Within r²SCAN, CuMnTe₃ (P1̄, triclinic) is found to have a quadrupole coupling size (Mn) of 9.36 MHz and a highest NQR line (Mn) of 2.64 MHz.
SrPdAgIn (R3m, rhombohedral) was studied in r²SCAN, where its quadrupole coupling size (Pd) equals 140 MHz, its highest NQR line (Pd) equals 42.1 MHz, its field gradient Vzz (Ag) equals 12.5 ×10²¹ V/m², its field gradient's asymmetry (Ag) equals 0.00, its field gradient Vzz (In) equals 19.4 ×10²¹ V/m² and its field gradient's asymmetry (In) equals 0.00.
Within r2SCAN+rVV10, MnSbTe (P3m1) is found to have a quadrupole coupling size (Sb) of 162 MHz, a highest NQR line (Sb) of 48.6 MHz, a field gradient Vzz (Te) of 11.3 ×10²¹ V/m² and a field gradient's asymmetry (Te) of 0.00.
CsRbTl2Br8 (I-4) was studied in r2SCAN+rVV10, where its quadrupole coupling size (Rb) equals 1.41 MHz and its highest NQR line (Rb) equals 0.705 MHz.
Within r2SCAN+rVV10, Zn₂InSb₂ (I4/mmm, tetragonal) is found to have a quadrupole coupling size (In) of 16.6 MHz, a highest NQR line (In) of 2.76 MHz, a field gradient Vzz (Sb) of -3.74 ×10²¹ V/m², a field gradient's asymmetry (Sb) of 0.00, a quadrupole coupling size (Sb) of 49.2 MHz and a highest NQR line (Sb) of 14.8 MHz.
Within r²SCAN, BaAuZn (P6₃/mmc, hexagonal) is found to have a quadrupole coupling size (Zn) of 24.1 MHz and a highest NQR line (Zn) of 7.24 MHz.
Within r²SCAN, KBeP₃O₉ (P2₁2₁2₁, orthorhombic) is found to have a quadrupole coupling size (Be) of 0.152 MHz and a highest NQR line (Be) of 0.085 MHz.
MoRh₃Zn₂ (P4/mmm, tetragonal) was studied in r²SCAN, where its quadrupole coupling size (Zn) equals 1.19 MHz and its highest NQR line (Zn) equals 0.356 MHz.